With GGA-PBE, we obtain for Pb4SeTe3 (R-3m) a volume of 34.0 Å³ per atom.

Calculations on Ta3TiSi8 (C222) (-2.4% uniaxial strain along [010]) with LAK yield a volume of 14.5 Å³ per atom.

Calculations on B2NSb (P-6m2) with rev-vdW-DF2 yield a volume of 15.4 Å³ per atom.

With GGA-PBE, we obtain for InAl3N3As (P3m1) a volume of 14.6 Å³ per atom.

Calculations on phenacite-type germanium nitride with PET-MAD-S 1.6+D3(BJ) (machine-learned potential) yield a volume of 12.2 Å³ per atom.

Calculations on YInSc2Al2N6 (C2) with GGA-PBE yield a volume of 11.4 Å³ per atom.

Calculations on BaPbSn2O6 (P4/mmm) (+1.6% (001) biaxial strain) with SevenNet-0 (machine-learned potential) yield a volume of 14.7 Å³ per atom.

Calculations on LaLu2AlO6 (Pmn21) with r²SCAN yield a volume of 13.2 Å³ per atom.